At the HSE06 hybrid DFT level, a Ga vacancy near the interface of pseudomorphic Al0.25Ga0.75N on GaN(0001) (3.6 Å into the GaN from interface 1, the Ga face, (0001), of GaN against Al0.25Ga0.75N, at a site bonded to 4 N) (remark: one site in one model; a metastable level; the defect moves or rebonds away from this site; this method missed its lab check; includes rebonding) shows a vertical charge transition level above the GaN VBM (charge +3 → +2) of 2.08 eV, an E_rel (q: +3 → +2, after the vertical transition) of 1.15 eV, a vertical charge transition level above the GaN VBM (charge +2 → +3) of -0.22 eV, an E_rel (q: +2 → +3, after the vertical transition) of 1.15 eV and an offset ΔQ of the potential energy minima in the configuration coordinate diagram, +3/+2 of 14.3 amu^½ Å.
At the HSE06 hybrid DFT level, a near-interface V_Ga at HfO2/GaN(0001) (depth 0.9 Å in GaN, interface 1 = Ga-polar (0001) GaN meeting HfO2, 3 N + 1 O nearest neighbours) (remark: one site in one model; the defect moves or rebonds away from this site; includes a wider rearrangement of the stack; not converged with the cell's size; this method missed its lab check; includes rebonding) shows a vertical charge transition level above the GaN VBM (charge +3 → +2) of 3.61 eV, an E_rel (q: +3 → +2, after the vertical transition) of 1.75 eV, a vertical charge transition level above the GaN VBM (charge +2 → +3) of 0.35 eV, an E_rel (q: +2 → +3, after the vertical transition) of 1.51 eV and an offset ΔQ of the potential energy minima in the configuration coordinate diagram, +3/+2 of 10.3 amu^½ Å.
According to HSE06 hybrid DFT, N substituting for O near the SiO2/GaN interfaces on both polar faces (SiO2/GaN interface #2 (N-polar, (000-1)), 1.2 Å on the amorphous SiO2 side, bonded to 2 Si) (remark: one site in one model; includes a wider rearrangement of the stack; not converged with the cell's size; this method missed its lab check) has a vertical charge transition level above the GaN VBM (charge +2 → +1) of 1.56 eV, an E_rel (q: +2 → +1, after the vertical transition) of 1.09 eV, a vertical charge transition level above the GaN VBM (charge +1 → +2) of -0.20 eV, an E_rel (q: +1 → +2, after the vertical transition) of 0.67 eV and an offset ΔQ of the potential energy minima in the configuration coordinate diagram, +2/+1 of 2.1 amu^½ Å.